First-principles data

HSE predicts that Si on O's site in alpha-Al2O3 (R-3c) (charge +4, Si relaxed off the site, like an interstitial beside a vacancy) has a distance r(Si–O) to the 2 nearest O atoms adjacent to Si or to its site before relaxation of 1.63 Å, a k_stretch(Si–O) for the 2 nearest O neighbouring Si or its starting site of 26.5 eV/Å², a distance r(Si–Al) to the 2 nearest Al atoms adjacent to Si or to its site before relaxation of 2.72 Å, a k_stretch(Si–Al) for the 2 nearest Al neighbouring Si or its starting site of 3.6 eV/Å², a distance r(Si–Al) to the 3rd–4th nearest Al (counting atoms neighbouring Si or its initial position) of 2.95 Å and a Si–Al stretching force constant for the 3rd to 4th nearest Al among the neighbors of Si and of its initial site of 3.7 eV/Å².